{"formula": "amorphous oxide with a metal composition of In:Ga:Zn = 1:3:6", "case": "O atom (bonded to 1 In, 1 Ga and 2 Zn; 3.90 Å from the defect) at an O vacancy (charge 0; the missing O was bonded to 1 In, 2 Ga and 1 Zn; nearest metals Ga at 1.6 Å, Ga at 1.7 Å, Zn at 1.8 Å, In at 2.8 Å and Ga at 3.2 Å)", "xc": "r²SCAN", "remark": "not checked against measurements; a learned potential made the glass; with the core hole its sign may differ", "initial-state O 1s core-level binding energy shift relative to the O average in the defect-free film [eV]": 0.39, "O 1s binding energy shift in the initial-state approximation, relative to the same atom without the defect [eV]": -0.07}